| compound | space group | case | method | remark | electron effective mass [electron masses] |
|---|---|---|---|---|---|
| tetragonal ZnPb2S3 | I4/mmm | - | HSE | - | 0.23 |
| triclinic PdZrHfS6 | P1 | (010)-plane biaxial strain: -1% | r²SCAN | - | 0.67 |
| tetragonal HgCdTl4Si2S8 | P-42m | - | HSE | - | 0.39 |
| Sr3PbO4 | Pm-3m | - | AM05+U | - | 0.32 |
| tetragonal barium chromate (BaCrO4) | I4_1/a | external pressure of 2.5 GPa | mTASK | - | 3.65 |
| triclinic C6H16O14 | P-1 | external pressure of 2 GPa | r2SCAN+D3(BJ) | - | 0.67 |
| triclinic C8H9NOTe | P-1 | external pressure of 1.5 GPa | HSE06+D3(BJ) | doubtful | 2.52 |
| trigonal SiGeC2 | P3m1 | external pressure of 8 GPa | GGA-PBEsol | doubtful: the result may have an error that comes from the set-up or the analysis | 0.42 |
| triclinic C28F14S2 | P-1 | - | HSE06+D3 | doubtful | 6.99 |
| trigonal Mo2ZrSe8 | P-3m1 | - | mTASK | - | 0.64 |
| tetragonal GaCd2AgS4 | I-42m | - | mBJ | - | 0.25 |
| cubic Li3SO4F | P-43m | - | LDA+U | - | 0.72 |
| Zn2OCl2 | Fddd | +1.5% uniaxial strain along [001] | mTASK | - | 0.38 |
| In2Ge2O7 | C2/m | at 9 GPa | DFT-LDA | - | 0.26 |
| triclinic C6H5BrN2 | P-1 | external pressure of 2 GPa | HSE06+D3 | doubtful | 3.75 |
| triclinic C4H8N10O8 | P-1 | under biaxial strain of +3% in the (001) plane, other dimensions fixed | r2SCAN+D3(BJ) | doubtful | 6.45 |